In$_{3}$Ru (P4$_{2}$/mnm, #136), (110) plane strained biaxially by +1% by r2SCAN => calculated band gap 0.38 eV
LiNaO (P4/nmm, #129) by evGW0@PBEsol => calculated band gap 4.21 eV
Si$_{7}$Sn (P$\bar{4}$m2, #115), (001) plane strained biaxially by +1% by HSE12s => calculated band gap 0.75 eV
N$_{2}$Y (C2/c, #15) by GAM => calculated band gap 0.00 eV
Ge$_{3}$Hf$_{3}$N$_{8}$ (R$\bar{3}$m, #166), (11$\bar{2}$0) plane strained biaxially by -1.5% by HSE06 => calculated band gap 2.46 eV
Ba2AgN (R3m) by WC => calculated band gap 0.36 eV
2H-tungsten disulfide (P6$_{3}$/mmc, #194), under +2.25% shear between [0001] and [1$\bar{1}$00] by optB88-vdW => calculated band gap 1.04 eV [measured: unstrained WS2 (layer-type, P63/mmc): band gap 1.35 eV]
C$_{2}$Ga$_{2}$HfV$_{3}$ (P3m1, #156), cell parameters taken from HfV$_{3}$Al$_{2}$C$_{2}$ by HSE06 => calculated band gap 0.00 eV
InZn2 (R-3m) by HSE12s => calculated band gap 0.00 eV
As$_{2}$Mg$_{2}$Sr (P$\bar{3}$m1, #164) by B3LYP => calculated band gap 2.53 eV
GeHfV (P4/nmm, #129) by HSE12 => calculated band gap 0.00 eV
SiSn (Pnnm, #58) by GW (G₀W₀@HSE06) => calculated band gap 0.81 eV
barium azide (BaN$_{6}$) (Fddd, #70) by r²SCAN+D3(BJ) => calculated band gap 4.09 eV
LaO$_{2}$Rb (R3m, #160) by HSE06 => calculated band gap 4.98 eV
NaMgAs (P4/nmm) by RS-DDH => calculated band gap 1.79 eV
S$_{5}$SeSn$_{3}$ (P3m1, #156) by r2SCAN => calculated band gap 1.16 eV